| Compound | Space group | Case | expt. | Theory | Remark | Result |
|---|---|---|---|---|---|---|
| monoclinic Fe2Co2Pd3Ni intermetallic | P2/m | -1.6% biaxial strain in the (001) plane | - | GGA-PBE | - | net spin moment 1.40 Bohr magnetons per atom |
| trigonal RhCu2 intermetallic | P-3m1 | - | - | r²SCAN | - | volume per atom 12.5 A^3/atom |
| tetragonal TiTaNbCo9 intermetallic | P4mm | +0.8% biaxial strain in the (001) plane | - | GGA-PBEsol | - | strain component in the direction normal to (001) -0.791 % |
| cubic perovskite RbMnF3 | Pm-3m | +3% uniaxial strain along [110], other dimensions held | - | DFT-LDA | - | mean nearest-neighbor separation 2.244 Å; shortest Rb–neighbor distance in the first coordination shell 2.914 Å; distance from Rb to its farthest first-shell neighbor 3.001 Å |
| tetragonal GePb2 | I-4m2 | - | - | DFT-LDA | - | elastic stiffness coefficient c33 58.92 GPa; elastic stiffness coefficient c44 25.85 GPa |
| orthorhombic CoNiCu intermetallic | Imm2 | - | - | WC | doubtful: it includes the strain energy of another functional's geometry | ΔEf 0.09 eV atom⁻¹ |
| monoclinic hafnium niobium nickel silicide (Hf2NbNiSi4) | Pm | - | - | GGA-PBE | - | volume per atom 15.7 A^3/atom |
| rhombohedral calcium magnesium platinum oxide (CaMgPt3O8) | R3m | - | - | DFT-LDA | - | volume per atom 12.1 A^3/atom |
| Pb3ZrPtO7 | I4mm | - | - | GGA-PBEsol | - | volume per atom 14.4 A^3/atom |
| rhombohedral Sn4Ge3Si3 | R3m | +1.8% shear strain between [11-20] and [0001] | - | GGA-PBEsol | - | N(E) within ~0.2 eV of EF 0.123 states/eV per atom; strain-induced change in total energy 0.713 meV/atom; shearing stress 0.482 GPa |
| rhombohedral Ni2BaP2O8 | R-3 | +0.5% biaxial strain in the (10-10) plane | - | GGA-PBEsol | - | computed lowest direct bandgap 1.523 eV |
| cubic CsGeBr3 | Pm-3m | - | - | DFT-LDA | doubtful: the gap is so narrow that the bands may be crossed or inverted | computed lowest direct bandgap 0.107 eV |
| tetragonal niobium phosphide (NbP) | I4_1md | -2.4% biaxial strain in the (100) plane | - | GGA-PBEsol | - | strain-induced change in total energy 18.48 meV/atom; mean in-plane normal stress in the tension-positive convention -8.160 GPa |
| orthorhombic CoNiSn8 intermetallic | C222 | - | - | GGA-PBE | - | frequency of the lowest Γ-point optical mode (negative values denote imaginary frequencies) 46.68 cm^-1 |
| monoclinic GeSi5C5Sn | Cm | - | - | GGA-PBE | doubtful: the gap is so narrow that the bands may be crossed or inverted | computed lowest direct bandgap 0.371 eV |
| gamma-InSe | R3m | - | smallest direct gap = 1.35 eV (rhombohedral) | HSE06@PBE | - | computed lowest direct bandgap 0.849 eV |
| Mg6O5S | P2/m | -2.25% uniaxial strain along [010] | - | r²SCAN | - | computed lowest direct bandgap 2.503 eV |
| rhombohedral CdPbSiTe4 | R3m | - | - | LAK | - | N(E) within ~0.2 eV of EF 0.471 states/eV per atom |
| PbHg2ZnTe4 | Aem2 | - | - | GGA-PBEsol | - | computed energy band gap 0.38 eV |
| triclinic silver lead fluoride (AgPbF6) | P-1 | - | - | GGA-PBE | - | ΔEf -1.59 eV atom⁻¹ |
| Cs2AgBiBr6 | P4/mmm | P4/mmm order with 67% unlike pairs | - | RPBE+D3 | doubtful: it includes the strain energy of another functional's geometry | energy difference ΔE with respect to the Fm-3m ordered configuration 28.61 meV/atom |
| monoclinic tantalum niobium phosphide (TaNbP2) | C2 | - | - | DFT-LDA | - | ΔEf -1.09 eV atom⁻¹ |
| rhombohedral sodium niobium nitride (NaNbN2) | R-3m | +1% uniaxial strain along [1-100] | - | optB88-vdW | - | volume per atom 12.2 A^3/atom |
| monoclinic sodium titanium vanadium oxide (NaTi2V3O8) | Cm | - | - | r²SCAN | - | maximum atom-resolved spin moment 2.340 μ_B |